[r²SCAN] TaNbC2 in R-3m, dilute Ba solute: ΔH_sol(Ba on Nb site) = 7.16 eV, Nb-site substitutional solution enthalpy of Ba at solute saturation = 7.39 eV, volume change per Ba atom substituting for Nb = 17.2 Å^3
[r²SCAN] (213) TaVNi surface in Amm2, without spin polarization: γ_surf = 2.88 J m⁻²
[r²SCAN] (110) InGa7Al24N32 surface in Cm: γ_surf = 2.28 J m⁻²
[r2SCAN+rVV10] SbN in Pnma, without spin polarization: E_form = 0.31 eV per atom
[r²SCAN] V20Si3C8P in P422, no spin: E_form = -0.64 eV per atom
[r²SCAN] VBe4 in I4/mmm: crystal density = 3.20 g/cc, formation energy ΔEcp relative to the most competing phases = 175 meV atom⁻¹, cohesive energy per atom = 3.99 eV per atom, electronic DOS g(EF) = 0.24 per eV per atom
[band alignment in G0W0 (on r2SCAN's bands)] (10-10) wurtzite BeSe surface in P6_3mc: G₀W₀ ionisation potential (IP) = 7.19 eV, depth of the G0W0 conduction band minimum below the vacuum level at the most stable surface = 2.36 eV
[r²SCAN] Co2O(AsO4) in I41/amd: magnetization M = 0.00 μ_B/atom